Computed values

Calculations on orthorhombic B10N8AsP (No. 21) with HSE yield an enthalpy of mixing ΔH_mix from the I-4m2 end members B5N4P and B5N4As of 1.164 meV/atom.